Task: estimate the PBE0-D3(BJ)//ωB97X-D3(BJ) result for dissociative ionization of gaseous PbH by electron impact to give Pb + H⁺ + 2 e⁻ (remark: not checked against measurements; an atom's spin-orbit lowering may be too small).
Answer: thermochemical threshold E$_{th}$(0 K) 15.54 eV